Si vacancy near the Si2N2O/Si(001) interface, 9.0 Å from interface 2 into the Si, bonded to 4 Si atoms by DFT-HSE06 (remark: one site in one model; the defect moves or rebonds away from this site; a broken-symmetry spin state; this method missed its lab check) => effective correlation energy U (charge -1) 0.30 eV
an As vacancy near the interface of Al2O3 on As-terminated In0.5Ga0.5As(001), 9.7 Å into the In0.5Ga0.5As from interface 1, the upper As-terminated (001) face of In0.5Ga0.5As against Al2O3, at a site bonded to 2 Ga + 2 In by HISS (remark: one site in one model; not converged with the cell's size; the same calculation in HSE06 missed its lab check) => effective correlation energy U (charge 0) -0.05 eV, effective correlation energy U (charge -1) 0.49 eV
V_Al near the SiO2/Al0.25Ga0.75N interface on the polar faces of Al0.25Ga0.75N, 0.6 Å into the Al0.25Ga0.75N from interface 1, the metal face, (0001), of Al0.25Ga0.75N against SiO2, at a site bonded to 3 N + 1 O by DFT-HSE06 (remark: one site in one model; includes a wider rearrangement of the stack; the defect moves or rebonds away from this site; not converged with the cell's size; this method missed its lab check) => effective correlation energy U (charge +2) 0.52 eV
Cu on In's site near the interface of amorphous HfO2 on amorphous In3GaZn2O8, 0.6 Å into the amorphous In3GaZn2O8 from interface 2, at a site bonded to 6 O by HISS (remark: one site in one model; includes a wider rearrangement of the stack; involves a charge at which the stack's own anions bond to each other; not converged with the cell's size) => effective correlation energy U (charge 0) -0.59 eV
W vacancy (V_W) close to the interface between amorphous Al2O3 and the underlying monolayer WSe2, 3.2 Å from interface 2 on the monolayer WSe2 side, 6-fold Se-coordinated site by HSE06+D3(BJ) (remark: one site in one model; includes a wider rearrangement of the stack; the carrier is trapped on other atoms nearby; not converged with the cell's size; a broken-symmetry spin state; this method missed its lab check) => effective correlation energy U (charge -2) -0.05 eV, effective correlation energy U (charge -3) 0.96 eV
substitutional W on an Ga site near the amorphous Al2O3/amorphous InGa3Zn2O8 interface, a-InGa3Zn2O8 side, 0.6 Å from interface 1, site with 4 O nearest neighbors by DFT-HSE06 (remark: one site in one model; includes a wider rearrangement of the stack; a lower state of another sort isn't counted; not converged with the cell's size) => effective correlation energy U (charge +2) -0.32 eV
interstitial C near the interface between nitrided SiO2 and the polar faces of 4H-SiC, 0.6 Å into the amorphous SiO2 from interface 2, the C face, (000-1), of 4H-SiC against nitrided SiO2, bonded to 1 C + 3 Si at charge +2, bonded to 1 C + 2 Si at charge -4 by DFT-HSE06 (remark: one site in one model; includes a wider rearrangement of the stack; its rebonding leaves an atom further out short of a bond; the defect moves or rebonds away from this site; not converged with the cell's size; this method missed its lab check) => effective correlation energy U (charge -2) -0.59 eV, effective correlation energy U (charge -3) 1.04 eV
interstitial Si near the interface of Si4O5N2 on Si(001), 1.6 Å into the Si from interface 1, bonded to 1 N + 1 O + 1 Si at charge +2, bonded to 2 Si at charge -1 by DFT-HSE06 (remark: one site in one model; the defect moves or rebonds away from this site; its depth differs with its charge; this method missed its lab check) => effective correlation energy U (charge +1) -1.44 eV, effective correlation energy U (charge 0) 2.94 eV
V_Ga near the Al2SiO5/GaN(0001) interface, in GaN, 0.8 Å from interface 1 (GaN (0001), Ga face, against Al2SiO5), 3 N + 1 O neighbours by DFT-HSE06 (remark: one site in one model; the defect moves or rebonds away from this site; includes a wider rearrangement of the stack; not converged with the cell's size; this method missed its lab check) => effective correlation energy U (charge +3) 1.40 eV, effective correlation energy U (charge +2) -0.26 eV
interstitial oxygen near the interface between amorphous Al2O3 and the underlying amorphous In3GaZn2O8, located 2.4 Å from interface 1 within a-In3GaZn2O8, at q = +2 bonded to 2 Ga + 1 O, at q = -2 bonded to 2 Ga + 1 Zn by DFT-r2SCAN (remark: one site in one model; the defect moves or rebonds away from this site; its depth differs with its charge; the same calculation in HSE06 missed its lab check) => effective correlation energy U (charge 0) 0.69 eV
vacant O site near the interface of the HfO2/SiO2 stack on the (110) face of Si, a-SiO2 on the top Si(110) face, 1.2 Å into the SiO2 from interface 1, site coordination 2 Si by TASK (remark: one site in one model; the defect moves or rebonds away from this site; not converged with the cell's size; the same calculation in HSE06 missed its lab check) => effective correlation energy U (charge +1) -1.32 eV, effective correlation energy U (charge 0) 2.64 eV
interstitial O in amorphous In-Ga-Zn oxide (In:Ga:Zn = 3:2:1), at a site where it rests at charge 0 as a peroxide ion, with O bonded to Ga at 1.88 Å, In at 2.26 Å, and O bonded to In at 2.10 Å, In at 2.24 Å by DD-PBE0 (remark: a learned potential made the glass; not checked against measurements, and a related check on crystals missed; a single hole may be bound too weakly; one site in one model) => effective correlation energy U -1.44 eV
V_O defect in the interface region of a-La2O3 on a-SiO2, a-SiO2 side, 4.6 Å from interface 2, site with 2 Si nearest neighbors by DFT-HSE06 (remark: one site in one model; includes a wider rearrangement of the stack; not converged with the cell's size; this method missed its lab check) => effective correlation energy U (charge 0) 4.53 eV
interstitial H in the near-interface region of the HfO2/Ga-terminated GaAs(001) system, 0.1 Å into the amorphous HfO2 from interface 2, the lower cation-terminated (001) face of GaAs against HfO2, bonded to 1 O at charge +1, bonded to 1 Ga + 1 Hf at charge -1 by TASK (remark: one site in one model; the H stays a proton, with its electrons on the stack's own atoms; the same calculation in HSE06 missed its lab check) => effective correlation energy U (charge 0) -1.11 eV
an O vacancy near the interface of SiO2 on relaxed Si0.25Ge0.75(001), 1.5 Å into the amorphous SiO2 from interface 1, at a site bonded to 2 Si by HISS (remark: one site in one model; not converged with the cell's size; the same calculation in HSE06 missed its lab check) => effective correlation energy U (charge +1) -1.40 eV
In_As in the vicinity of the HfO2/InAs(001) (In-terminated) interface, 1.1 Å into the InAs from interface 2, the lower cation-terminated (001) face of InAs against HfO2, at a site bonded to 4 In by DFT-HSE06 (remark: one site in one model; this method missed its lab check) => effective correlation energy U (charge -1) 0.09 eV
V_O defect in the interface region of a-ZrO2 on a-SiO2, 0.6 Å deep in the a-ZrO2 layer measured from interface 2, bonded to 1 Si and 2 Zr by DFT-HSE06 (remark: one site in one model; includes a wider rearrangement of the stack; not converged with the cell's size; this method missed its lab check) => effective correlation energy U (charge -1) 0.19 eV
C on Si's site near the interface of Al2O3 on 4H-SiC(0001), 0.6 Å into the 4H-SiC from interface 2, the C face, (000-1), of 4H-SiC against Al2O3, at a site bonded to 4 C by DFT-r2SCAN (remark: one site in one model; includes a wider rearrangement of the stack; the same calculation in HSE06 missed its lab check) => effective correlation energy U (charge +1) 0.27 eV, effective correlation energy U (charge 0) -0.79 eV
gallium vacancy in the vicinity of the interface between a pseudomorphic Al0.5Ga0.5N layer and GaN(0001), 1.0 Å into GaN from interface 1, Ga-polarity (0001) face of GaN touching Al0.5Ga0.5N, 4 bonds to N by HISS (remark: one site in one model; the defect moves or rebonds away from this site; includes a wider rearrangement of the stack; a broken-symmetry spin state; the same calculation in HSE06 missed its lab check) => effective correlation energy U (charge +2) -1.15 eV
an As vacancy near the interface of pseudomorphic In0.5Ga0.5As on InP(001), 0.8 Å into the In0.5Ga0.5As from interface 1, at a site bonded to 1 Ga + 3 In by TASK (remark: one site in one model; not converged with the cell's size; the same calculation in HSE06 missed its lab check) => effective correlation energy U (charge -1) 0.68 eV, effective correlation energy U (charge -2) 0.06 eV
O vacancy defect near the interface of an amorphous SiO2 film with a β-Ga2O3(-201) substrate, a-SiO2 side, 5.8 Å from interface 2, site with 2 Si nearest neighbors by DFT-r2SCAN (remark: one site in one model; not converged with the cell's size; the same calculation in HSE06 missed its lab check) => effective correlation energy U (charge +1) -1.58 eV
a Mo vacancy near the interface of amorphous HfO2 on monolayer MoS2, 3.1 Å into the monolayer MoS2 from interface 2, at a site bonded to 6 S by HISS (remark: one site in one model; the carrier is trapped on other atoms nearby; not converged with the cell's size; the same calculation in HSE06 missed its lab check) => effective correlation energy U (charge 0) -0.39 eV, effective correlation energy U (charge -1) 0.60 eV, effective correlation energy U (charge -2) 0.63 eV
N_O defect in amorphous InGaZnO4, substituting an O whose pristine bonds were Ga 1.92 Å, Zn 2.00 Å, Ga 2.11 Å, In 2.25 Å by DFT-r2SCAN (remark: a learned potential made the glass; not checked against measurements, and a related check on crystals missed; a single hole may be bound too weakly; one site in one model; includes a lasting rearrangement of the glass) => effective correlation energy U -0.19 eV
interstitial O near the interface of amorphous ZrO2 on amorphous Al2O3, 3.2 Å into the amorphous ZrO2 from interface 2, bonded to 2 O at charge +2, bonded to 3 Zr at charge -2 by TASK (remark: one site in one model; the defect moves or rebonds away from this site; its depth differs with its charge; the same calculation in HSE06 missed its lab check) => effective correlation energy U (charge 0) 1.09 eV, effective correlation energy U (charge -1) -0.17 eV